[DD-PBE0 on HSE06 geometries] diamond cubic Si (Fd-3m), As on Si's site next to interstitial C, charge 0, spin 1/2, about Cs symmetry, nucleus: Si with 4 Si at 2.35 to 2.36 Å, 5.38 Å from the atom with the most spin, mean of 2 alike (remark: sensitive to the k-mesh; the isotropic part lacks core polarization): ²⁹Si Fermi contact term = -9.53 MHz, ²⁹Si dipolar hyperfine coupling T (A∥ = a_iso + 2T) = -1.26 MHz